DFT results

Compound; Space group; Functional; Result
Sc2ZrCu4Si4; Immm; r²SCAN; "elastic tensor component C44 93.9 GPa; elastic tensor component C55 80.7 GPa; elastic tensor component C66 118 GPa"
Sc2MnGeSi; C2/m; r²SCAN; mean Mn spin moment together with the spin it induces in its surroundings 2.8 μB
Zr6NiTe2; P-62m, no. 189; r²SCAN; "Zr 4d partial density of states at the Fermi level per eV per Zr atom 0.62; Ni 3d partial density of states at the Fermi level per eV per Ni atom 0.38; Te 5s partial density of states at the Fermi level per eV per Te atom 0.007; Te 5p partial density of states at the Fermi level per eV per Te atom 0.035"
Cs2RbLuCl6; Fm-3m, no. 225; r2SCAN+rVV10 shifted to the HSE06 gap; "threshold energy for direct absorption of 10 per micrometer 6.97 eV; direct-transition absorption coefficient α(589 nm) 0.00 per μm; photovoltaic efficiency limit of a 0.5 μm film from direct optical transitions 0.0 %"
Mg14NiAlO16; Pmmm, no. 47; r2SCAN+U; calculated E_gap 1.71 eV
CaFeSiO5; C2/c, no. 15; r2SCAN+U; "d_NN(Si–O) 1.62 Å; d_NN(Fe–O) 1.81 Å; d_NN(Ca–O) 2.30 Å"
KCr2F12; P-1, no. 2; r2SCAN+U+rVV10; "occupation n_3p per K atom 6.0; normalized first moment of the occupied K 3p projected density of states about E_F -10.09 eV; occupation n_3d per Cr atom 3.6; normalized first moment of the occupied Cr 3d projected density of states about E_F -5.25 eV; occupation n_2p per F atom 5.4; normalized first moment of the occupied F 2p projected density of states about E_F -3.24 eV"
Sr2Pt3Zn4Ga; P-4m2, no. 115; r²SCAN; "Im ε_inter at ħω = 0.5 eV 82; Im ε_inter at ħω = 0.75 eV 55; Im ε_inter at ħω = 1 eV 36; Im ε_inter at ħω = 1.25 eV 26; Im ε_inter at ħω = 1.5 eV 20; Im ε_inter at ħω = 2 eV 16"
KNaAuP; P21/m, no. 11; r2SCAN+rVV10; "average QTAIM atomic volume of K 20.5 Å³; average QTAIM atomic volume of Na 10.9 Å³; average QTAIM atomic volume of Au 29.7 Å³; average QTAIM atomic volume of P 35.7 Å³"
La5ZnPb3; P63/mcm, no. 193; r²SCAN; "mean net atomic charge of La from Bader analysis 1.22 e; mean net atomic charge of Zn from Bader analysis -0.82 e; mean net atomic charge of Pb from Bader analysis -1.76 e"
ordered RuGa0.25Al0.75; Pmmm, no. 47; r²SCAN; g(E_F) 0.78 per eV per atom
WBe22; Fd-3m, no. 227; r²SCAN; "occupation n_5d per W atom 5.1; normalized first moment of the occupied W 5d projected density of states about E_F -2.67 eV"
MgMn2(PO4)2; P-1, no. 2; HSE06; calculated smallest direct gap 4.96 eV
PrB6; Pm-3m, no. 221; r²SCAN; "R(450 nm) 25 %; R(550 nm) 10 %; R(633 nm) 21 %; R(650 nm) 41 %"
K2GaAs2; P21/c, no. 14; r2SCAN+rVV10; "electron effective mass m_e* at 19° from c 0.76 m₀; m_e* along b 0.84 m₀; effective mass of electrons at an angle of 19° to the normal of the (100) plane 2.2 m₀"
ThSi2-type BaGe2; I41/amd, no. 141; r²SCAN; bulk resistivity times mean free path along the axis where the product is largest 44.5 ×10⁻¹⁶ Ω m²